compound & space group & case & method & remark & base-10 logarithm of the mass-action constant for pair formation at 100 °C (dilute solution, concentrations per host atom) & base-10 logarithm of the mass-action constant for pair formation at 400 °C (dilute solution, concentrations per host atom) \\
\hline
Cu & Fm$\bar{3}$m, cubic & pair of N atoms occupying interstitial sites, 108-site supercell & RPBE on rescaled r2SCAN geometries & not checked against measurements; only an order of magnitude, with no vibrational entropy & 2.4 & 1.5 \\
Al & Fm$\bar{3}$m, cubic & F_Al–N_i pair (with F off-center), 108-site supercell & RPBE on rescaled r2SCAN geometries & not checked against measurements; takes r2SCAN's k-mesh correction, which is too large for this functional; may include binding to the vacancy beside F; the interaction reaches far, so further shells and periodic images may matter; only an order of magnitude, with no vibrational entropy & 5.1 & 3.2 \\
Al$_{2}$Cu & I4/mcm, tetragonal & pair of C atoms occupying interstitial sites, θ phase structure, 96-site supercell & PBEsol on rescaled r2SCAN geometries & not checked against measurements; only an order of magnitude, with no vibrational entropy & 7.6 & 4.6 \\
Mo & Im-3m & H-N pair (interstitial H and interstitial N), 108-site supercell & r²SCAN & not checked against measurements; the interaction reaches far, so further shells and periodic images may matter; only an order of magnitude, with no vibrational entropy & 1.7 & 1.2 \\
Ru & P63/mmc & Al-H pair (Al on Ru's site and interstitial H), 96-site supercell & r²SCAN & not checked against measurements; only an order of magnitude, with no vibrational entropy & 1.7 & 1.4 \\